First-principles data

Q: What does DFT-LDA give for KZrF5 (potassium zirconium fluoride) (space group Immm, no. 71)?
A: The calculated bandgap is 6.01 eV.

Task: estimate the HSE06 hybrid DFT result for MgGeS2 (space group P63mc, no. 186).
Answer: calculated bandgap 2.03 eV

Q: What does HSE06 hybrid DFT give for ZnO (zinc oxide) (+3% shear deformation between [1-100] and [11-20])?
A: The calculated bandgap is 2.47 eV.
In the lab, unstrained ZnO (P63mc) shows a band gap of 3.2 eV (bulk).

Task: estimate the DFT-LDA result for Sr6AlFeO2 (strontium aluminum iron oxide) (space group Fm-3m, no. 225) (-0.5% axial strain in the [111] direction).
Answer: calculated bandgap 0.00 eV

Q: What does r2SCAN+D3(BJ)-ATM give for CaCu4P2 (space group R-3m) (+1% biaxial strain in the (0001) plane, other dimensions held)?
A: The calculated bandgap is 0.00 eV.

Q: What does r2SCAN meta-GGA give for TiVSi (space group P4/nmm) (-1% uniaxial strain along [100])?
A: The calculated bandgap is 0.00 eV.

Task: estimate the HSE03 result for Pd3Se2 (palladium selenide) (space group R32, no. 155).
Answer: calculated bandgap 0.00 eV

Task: estimate the HSE06 hybrid DFT result for Mg2Cd3ZnO6 (magnesium cadmium zinc oxide) (space group C2, no. 5).
Answer: calculated bandgap 2.46 eV

Q: What does HSE06 hybrid DFT give for Pb2Sb2O7 (space group C2/m, no. 12) (using the Ca2Sb2O7 cell parameters)?
A: The calculated bandgap is 2.37 eV.

Task: estimate the DSH result for Sn4AsI2Br3 (space group C2/m, no. 12).
Answer: calculated bandgap 0.99 eV

Q: What does B1WC give for PbO (space group Imm2) (+1.6% biaxial strain in the (001) plane, other dimensions held)?
A: The calculated bandgap is 2.13 eV.
In the lab, unstrained PbO (phase not stated) shows a band gap of 2.8 eV.

Task: estimate the HSE06 hybrid DFT result for SnGeBi2Te5 (space group R3m, no. 160).
Answer: calculated bandgap 0.40 eV